DFT results

formula, case, functional, remark, ΔE_uptake of the ligand [eV]
fluorinated α-Al2O3(0001) with 10.2×10¹⁴ F/cm², "reaction AlI2* + F* + SiI4(g) → AlI3* + SiFI3(g) at a top Al atom (originally bonded to 3 F and 3 O), reconstructed surface, 1.37 nm² cell", rev-vdW-DF2//r²SCAN+rVV10, "not checked against measurements; a state may be metastable; the starting site has a lower form; the surface has many rebuilt forms, and lower ones may exist", 0.90
amorphous HfO2 with 6.7 F per nm², "reaction Hf(CO)* + CO(g) → Hf(CO)2* at a top Hf atom (originally bonded to 5 F and 1 O), 1.19 nm² cell", HSE06-D3(BJ)//r²SCAN+rVV10, "not checked against measurements; a state may be metastable; one patch of a glass that a learned potential made; the surface is metastable, as it has a lower form", 0.11